Computed values

Al-doped m-ZrO2 (P21/c), 6.25 cat% Al, with 1.56% compensating O vacancies, clamped to the polar phase's (001) plane at -3% biaxial strain, in its own lowest orientation, one quasi-random Zr30Al2O63 cell by r²SCAN+rVV10 -> mean Bader net atomic charge on aluminum 2.59 e, mean Bader net atomic charge on zirconium 2.67 e, mean Bader net atomic charge on oxygen -1.35 e